DFT results

compound  space group  case  functional  remark  result
hexagonal zirconium  P63/mmc  Hf solute atom at an Zr lattice site near the I2 SF on (0001)  r2SCAN meta-GGA  not checked against measurements  segregation energy (on the site nearest the fault plane, negative if bound) 0.008 eV; segregation energy (on the lowest site near the fault, negative if bound) 0.002 eV
theta-alumina  -  Al vacancy defect, charge -2, spin 1/2, on the Al site with 4 O at a mean 1.77 Å, about Cs symmetry, nucleus: Al with 6 O at 1.84 to 1.96 Å, part of the defect, 3.55 Å from the atom with the most spin  PBEsol on HSE06 geometries  -  quadrupole coupling eQVzz/h of ²⁷Al 5.05 MHz; net spin on the atom (in its Voronoi cell) 0.000 electrons
reaction W(CO)5(NH3)(g) + e⁻ → W(CO)4(NH3)(g) + CO⁺(g) + 2e⁻  -  -  ωB97M-V//ωB97X-D3(BJ)  not checked against measurements  thermochemical threshold energy at 0 K 15.92 eV
WC  P-6m2  free-standing 1.17 nm thick (11-20) film, 8 atomic layers  r2SCAN meta-GGA  not checked against measurements; magnetic here, unlike the bulk, perhaps spuriously  excess energy over the bulk crystal (0 K) 0.448 eV/atom; excess energy per nominal surface area (0 K) 4.00 J/m²
tetragonal zirconia  -  interstitial Mo  HSE06 hybrid DFT  a lower state may be missing; a charge may not be stable; this method missed its lab check on levels  emission width at 300 K (electron capture at charge +3) 0.60 eV
low-density a-InGaZnO4 model with ρ = 4.75 g·cm⁻³  -  O atom (bonded to 1 In, 1 Ga and 1 Zn; 3.79 Å from the defect) at interstitial H (charge -1; as a hydroxyl; nearest metals In at 2.6 Å, Zn at 2.7 Å, In at 2.7 Å, Ga at 3.0 Å and Ga at 3.1 Å)  r2SCAN meta-GGA  not checked against measurements; a learned potential made the glass; metals trap two of the electrons, and in HSE06 such forms are almost never as stable as charge +1; without the cell's charged background, about 0.2 eV higher per unit of positive charge; with the core hole its sign may differ  initial-state O 1s binding-energy shift (relative to its element's mean in the defect-free film) 0.60 eV; initial-state O 1s binding-energy shift (relative to the same atom without the defect) 0.15 eV
a-InGaZnO (In:Ga:Zn = 2:1:1)  -  Zn atom (bonded to 4 O at 1.96 to 2.06 Å), defect-free, melt-quenched sample 7  r2SCAN meta-GGA  such values missed their lab check; a learned potential made the glass  quadrupole coupling C_Q of ⁶⁷Zn -19.0 MHz; field-gradient asymmetry η 0.88
the gas-phase dissociative electron attachment e⁻ + 1-C6H12 → nPr + allyl⁻  -  parent molecule: 1-hexene, allyl: allyl radical  PBE0-D3(BJ)//ωB97X-D3(BJ)  not checked against measurements  thermochemical threshold energy at 0 K 2.56 eV